DFT results

transition-state theory on rev-vdW-DF2//r2SCAN+rVV10 gives the reaction N-H* + MoO2Cl2 → N-MoO2Cl* + HCl at a full inhibitor layer of methanesulfonic acid (bound by MeSO3H + NH2* → CH3SO3* + NH3; 3.4 per nm²), less one molecule per cell, on a-Si3N4 surface bearing 4.3 NH2 groups and 4.3 NH groups per nm² (supercell area 1.16 nm², p_gas = 10 Pa) (remark: not checked against measurements; its edge-sharing tetrahedra may be unusually reactive; one patch of a glass that a learned potential made; the slab has a lower form; with estimated vibrations) a log10 of the net turnover frequency in s⁻¹ at 250 °C, neglecting competing reactions of -6.7, a log10 of the net turnover frequency in s⁻¹ at 400 °C, neglecting competing reactions of -5.4 and a log10 of the net turnover frequency in s⁻¹ at 550 °C, neglecting competing reactions of -4.6. transition-state theory on ωB97M-V//r2SCAN+rVV10 predicts that the reaction phenol → OPh* + H* (by O-H scission, opening one of the surface's Si-O bonds) on methylated amorphous SiO2 (a model of SiOCH), with 2.8 Si-CH3 and 1.4 OH per nm² (1.45 nm² cell, gas at 10 Pa) (remark: r2SCAN+rVV10 missed its lab check on sticking probabilities; one patch of a glass that a learned potential made; the product can fall back, so it assumes a further step that takes 1 s; the slab may have a lower form) has a log10 of the net turnover frequency in s⁻¹ at 150 °C, neglecting competing reactions of -4.8, a log10 of the net turnover frequency in s⁻¹ at 250 °C, neglecting competing reactions of -5.5, a log10 of the net turnover frequency in s⁻¹ at 350 °C, neglecting competing reactions of -6.8 and a log10 of the net turnover frequency in s⁻¹ at 450 °C, neglecting competing reactions of -7.7. transition-state theory on ωB97M-V//r2SCAN+rVV10 gives the reaction O-H* + HfCp(NMe2)3 → O-Hf(C5H5)(NMe2)2* + HNMe2 (HfCp(NMe2)3 = (cyclopentadienyl)tris(dimethylamido)hafnium) at a full inhibitor layer of 3-hexyne (bound by hexyne + H* → C6H11*; 2.5 per nm²), less one molecule per cell, on amorphous HfO2 with 6.7×10¹⁴ OH/cm² (supercell area 1.19 nm², p_gas = 10 Pa) (remark: not checked against measurements; a spectator ligand has slipped on or left its metal; includes a rearrangement of the surface; one patch of a glass that a learned potential made; with estimated vibrations) a log10 of the net turnover frequency in s⁻¹ at 150 °C, neglecting competing reactions of 1.5, a log10 of the net turnover frequency in s⁻¹ at 250 °C, neglecting competing reactions of 0.5 and a log10 of the net turnover frequency in s⁻¹ at 350 °C, neglecting competing reactions of -0.2. transition-state theory on rev-vdW-DF2//r2SCAN+rVV10 predicts that the reaction C4H11O3Si* + H* → C4H10 + H2O3Si* at a full inhibitor layer of butyltrihydroxysilane (bound by Si(nBu)(OH)3 + OH* → SiC4H11O3* + H2O; 3.6 per nm²) on amorphous Al2O3 with 7.2×10¹⁴ OH/cm² (1.11 nm² of surface per supercell) (remark: r2SCAN+rVV10 missed its lab check on layers' densities and losses; a higher saddle may lie on the way; one patch of a glass that a learned potential made; the slab has a lower form) has a log10 of the net turnover frequency in s⁻¹ at 150 °C, neglecting competing reactions of -8.5, a log10 of the net turnover frequency in s⁻¹ at 250 °C, neglecting competing reactions of -4.4, a log10 of the net turnover frequency in s⁻¹ at 350 °C, neglecting competing reactions of -1.7 and a log10 of the net turnover frequency in s⁻¹ at 450 °C, neglecting competing reactions of 0.3. transition-state theory on r2SCAN+rVV10 gives the reaction Ru(tmm)(CO)3 → C7H5O3Ru* + H* (by C-H scission; Ru(tmm)(CO)3 = tricarbonyl(trimethylenemethane)ruthenium) at a full inhibitor layer of bis(dimethylamino)dimethylsilane (bound by SiMe2(NMe2)2 → SiC6H17N2* + ½ H2; 1.9 per nm²) on bare Ru(0001) (1.57 nm² cell, gas at 10 Pa) (remark: not checked against measurements; an unconfirmed saddle; assumes that the H is carried off; the inhibitors move aside, over an unknown barrier; with estimated vibrations) a log10 of the net turnover frequency in s⁻¹ at 150 °C, neglecting competing reactions of -4.2, a log10 of the net turnover frequency in s⁻¹ at 250 °C, neglecting competing reactions of -3.7 and a log10 of the net turnover frequency in s⁻¹ at 350 °C, neglecting competing reactions of -3.3. transition-state theory on optB88-vdW//r2SCAN+rVV10 predicts that the reaction Hf(NEtMe)4 → Hf(NEtMe)3* + NEtMe* (Hf(NEtMe)4 = tetrakis(ethylmethylamido)hafnium) at a full inhibitor layer of trimethoxy(propyl)silane (bound by Si(nPr)(OMe)3 → SiC5H13O2* + CH2O* + ½ H2; 2.0 per nm²) on bare (110) face of tungsten (supercell area 1.48 nm², p_gas = 10 Pa) (remark: not checked against measurements; from a constrained structure, not a true saddle; the final products' energy is unknown; the inhibitors move aside, over an unknown barrier; with estimated vibrations) has a log10 of the net turnover frequency in s⁻¹ at 150 °C, neglecting competing reactions of -42.1, a log10 of the net turnover frequency in s⁻¹ at 250 °C, neglecting competing reactions of -35.4 and a log10 of the net turnover frequency in s⁻¹ at 350 °C, neglecting competing reactions of -30.8. transition-state theory on rev-vdW-DF2//r2SCAN+rVV10 gives the reaction C5H14NSi* + H2O → SiMe3(NMe2) + OH* at a full inhibitor layer of (dimethylamino)trimethylsilane (bound by SiMe3(NMe2) → SiC5H14N* + ½ H2; 2.0 per nm²) on bare (110) face of molybdenum (supercell area 1.54 nm², p_gas = 10 Pa) (remark: r2SCAN+rVV10 missed its lab check on layers' densities and losses; includes a rearrangement of the surface; the loss may only thin the layer) a log10 of the net turnover frequency in s⁻¹ at 150 °C, neglecting competing reactions of -0.6, a log10 of the net turnover frequency in s⁻¹ at 250 °C, neglecting competing reactions of -0.2, a log10 of the net turnover frequency in s⁻¹ at 350 °C, neglecting competing reactions of 0.1 and a log10 of the net turnover frequency in s⁻¹ at 450 °C, neglecting competing reactions of 0.3. transition-state theory on optB88-vdW//r2SCAN+rVV10 gives the reaction [C8H17S]* + Hf(NMe2)4 → NMe2* + [C8H17S]Hf(NMe2)3 (Hf(NMe2)4 = tetrakis(dimethylamido)hafnium) at a full inhibitor layer of 1-octanethiol (bound by OctSH → C8H17S* + ½ H2; 6.1 per nm²), less one molecule per cell, on bare (111) face of copper (supercell area 1.48 nm², p_gas = 10 Pa) (remark: not checked against measurements; from a constrained structure, not a true saddle; the final products' energy is unknown; with estimated vibrations) a log10 of the net turnover frequency in s⁻¹ at 150 °C, neglecting competing reactions of -68.4, a log10 of the net turnover frequency in s⁻¹ at 250 °C, neglecting competing reactions of -56.4 and a log10 of the net turnover frequency in s⁻¹ at 350 °C, neglecting competing reactions of -48.2. transition-state theory on optB88-vdW//r2SCAN+rVV10 gives the reaction HfCp(OMe)3 → C8H13HfO3* + H* (by C-H scission, with the H going to the surface's N; HfCp(OMe)3 = (cyclopentadienyl)trimethoxohafnium) on bare TiN(100) (1.16 nm² cell, gas at 10 Pa) (remark: r2SCAN+rVV10 missed its lab check on sticking probabilities; crowded by its periodic images; the product can fall back, so it assumes a further step that takes 1 s) a log10 of the net turnover frequency in s⁻¹ at 150 °C, neglecting competing reactions of -14.5, a log10 of the net turnover frequency in s⁻¹ at 250 °C, neglecting competing reactions of -11.9, a log10 of the net turnover frequency in s⁻¹ at 350 °C, neglecting competing reactions of -10.1 and a log10 of the net turnover frequency in s⁻¹ at 450 °C, neglecting competing reactions of -8.9.